Calculated properties

ordered ZnSe<sub>0.125</sub>Te<sub>0.875</sub> (space group Pmm2, orthorhombic) | HSE06 | density ρ: 5.494 g/cm³ | mean NN distance: 2.613 Å | cell parameter a: 4.309 Å | b-axis lattice constant: 8.618 Å | lattice parameter c: 12.17 Å | average distance from Zn to its 4 nearest neighbors: 2.638 Å